PBEsol ΔSCF on r2SCAN+rVV10 geometries gives a surface Hf atom (bonded to 6 O, and to O of the adsorbate; 1.1 Å below the adsorbate-free surface's top heavy atom) beside intact adsorbed N2O on pristine monoclinic HfO2(-111) (surface concentration Γ = 0.76 nm⁻²) (remark: its lab check passed, but had no case like this; its calibration, in a metal, may not carry over; less sure for a transition metal in a compound) a core-level Hf 4f7/2 binding energy (from the vacuum level of the adsorbate-free surface, calibrated to one measured line) of 21.54 eV.